## the reaction Mo(C6H6)2* → Mo(cyclo[CCHCHCHCHCH])(C6H6)* + H* on Mo(321) precovered with 10.8 O per nm², 1.67 nm² cell
rev-vdW-DF2 results
d(C–H) at the transition state for the bond being cleaved: 1.57 Å
ν_imag of the transition state (magnitude, slab frozen): 970 cm-1
net atomic Bader charges summed over the adsorbate in the transition state: 0.22 e
zero-point vibrational energy correction to the forward reaction barrier: -0.15 eV

## CH₂CH* + O* -> CH₂C* + OH* on Ir (100)
rev-vdW-DF2 results
d(C–H) at the transition state for the bond being cleaved: 1.37 Å
d(H–O) at the transition state for the incipient bond: 1.20 Å
ν_imag of the transition state (magnitude, slab frozen): 1296 cm-1
net atomic Bader charges summed over the adsorbate in the transition state: -0.80 e
zero-point vibrational energy correction to the forward reaction barrier: -0.04 eV